With r2SCAN+rVV10, we obtain for the reaction ZrCl4 → ZrCl3* + Cl* (dissociative adsorption) on bare siloxane-terminated α-quartz SiO2(0001) (periodic cell with a 1.44 nm² cross section) a TS bond length of the new Zr-O bond of 2.03 Å, a TS bond length of the new Cl-Si bond of 2.09 Å, a saddle-point distance R(Zr···Cl) of the bond broken in the reaction of 3.46 Å and a saddle-point distance R(O···Si) of the bond broken in the reaction of 2.85 Å.